Calculated properties

| Formula | Symmetry | Case | Functional | Remark | Volume [Å³/atom] |
|---|---|---|---|---|---|
| In2Al2PAs3 | P3m1 | - | HSE06 hybrid DFT | - | 24.9 |
| Mo<sub>7</sub>V | P4/mmm | - | DFT (PBEsol) | - | 15.0 |
| AgCuGa<sub>2</sub>STe<sub>3</sub> | Cm | +3% (001) biaxial strain | r2SCAN meta-GGA | - | 27.0 |
| CaZnC2N4 | R-3m | 1 + 1 superlattice | DFT (PBEsol) | - | 12.3 |
| gallium antimonide | Pa-3 | - | DFT (PBEsol) | - | 26.0 |
| AgMn2InTe4 | I-42m | -1.5% biaxial strain in the (001) plane | MACE-MPA-0+D3(BJ) (machine-learned potential) | - | 31.8 |
| Co<sub>2</sub>Ta<sub>3</sub>W | Fmm2 | +0.75% (001) biaxial strain | r2SCAN+rVV10 | - | 14.9 |
| As<sub>5</sub>Ta<sub>3</sub> | Cmcm | - | HSE06 hybrid DFT | doubtful: this method may have relaxed the cell to another structure than the given one | 20.8 |